Calculated properties

[r2SCAN shifted to the HSE06 gap] tetragonal Er1 O8 P2 Tb1 in No. 119: n_o(589 nm) = 1.72, RI at 589 nm (along c) = 1.80
[DFT (r2SCAN)] orthorhombic Au2 Hf1 Zn8 in No. 71: Hf 5d electron count per atom (filled states) = 4.1, occupied Hf 5d band center relative to the Fermi level = -2.42 eV, Au 5d electron count per atom (filled states) = 9.7, occupied Au 5d band center relative to the Fermi level = -5.23 eV, Zn 3d electron count per atom (filled states) = 10, occupied Zn 3d band center relative to the Fermi level = -7.81 eV
[DFT (r2SCAN)] α-TiCr2: unscreened plasma energy of the conduction electrons = 4.20 eV, lowest plasmon frequency = 10.45 eV, −ε_1/ε_2 at 633 nm = 0.17, opaque-surface solar absorptance α_sol = 36 %, light transmittance τ_v of a 10 nm layer = 11 %, average interband ε₂ between 800 and 2500 nm = 45
[r2SCAN shifted to the HSE06 gap] tetragonal calcium copper oxychloride in No. 139: energy at which direct absorption first reaches 1 per micrometre = 3.74 eV, calculated E_onset − E_g = 0.69 eV, energy at which direct absorption first reaches 10 per micrometre = 3.82 eV, 589 nm absorption coefficient due to k-conserving transitions = 0.00 per μm, limiting efficiency of a 0.5-micrometre-thick solar cell based on the direct absorption spectrum = 0.3 %
[r2SCAN+rVV10] orthorhombic Ge1 S4 Sr3 in No. 25: pressure derivative of the band gap = -29.3 meV/GPa, calculated band gap volume deformation potential = 1.54 eV, calculated hydrostatic deformation potential of the lowest direct gap (dE/d ln V) = 1.87 eV, hydrostatic bulk modulus = 52.4 GPa
[r2SCAN+rVV10] tetragonal Na4 Se4 V1 in No. 137: formation energy from the elements = -1.14 eV atom⁻¹
[DFT (r2SCAN)] monoclinic Au11 Ba1 Ga1 in No. 12: reflectance (λ = 450 nm) = 48 %, reflectance (λ = 550 nm) = 61 %, reflectance (λ = 633 nm) = 69 %, reflectance (λ = 650 nm) = 70 %
[r2SCAN+rVV10] monoclinic Ag1 Cl3 Zn1 in No. 15: average Bader charge of Ag = 0.64 e, average Bader charge of Zn = 1.18 e, average Bader charge of Cl = -0.61 e
[r2SCAN with spin–orbit coupling] orthorhombic strontium tellurite in No. 62: SOC-induced valence-band spin splitting = 0.00 meV, valence-band spin-splitting strength α_v = 0.00 eV Å, conduction band spin-splitting energy = 0.00 meV, linear spin-splitting coefficient of the conduction band = 0.00 eV Å
[DFT (r2SCAN)] Sc7GeS5 in Cmcm: formation energy from the elements = -1.81 eV atom⁻¹
[DFT (r2SCAN)] monoclinic Au8 Ga2 Y1 in No. 12: real part ε_1 of the complex permittivity for 633 nm light = -13, imaginary part of the dielectric function at 633 nm = 22
[DFT (r2SCAN)] Tb2Al in Pnma: hyperbolic spectral bandwidth Δ(ħω) = 0.00 eV, average interband ε₂ between 800 and 2500 nm = 36